* VNb2CN2 (space group Amm2), with the lattice vectors of TaNb2CN2: AM05 electronic density of states near the Fermi level (within about 0.2 eV) 0.569 states/eV per atom
* zinc indium selenide (space group P-42m): GGA-PBEsol harmonic average of the effective mass of holes over crystal directions 0.255 m_0, arithmetic mean of the Voigt and Reuss shear moduli 20.24 GPa, Hill Young's modulus EH 51.66 GPa, elastic modulus C11 54.60 GPa, elastic modulus C12 30.26 GPa